Q: What does r2SCAN meta-GGA give for fcc Cu symmetric tilt Σ5 (310)/[001] GB with Pd solute (lowest-energy site, one solute atom per 0.81 nm²)?
A: The d_min(Pd-Cu) at the Pd solute is 2.63 angstrom, the net atomic charge of the Pd solute (Bader) is -0.27 e and the volume of the Voronoi polyhedron around the Pd solute is 14.5 Å3.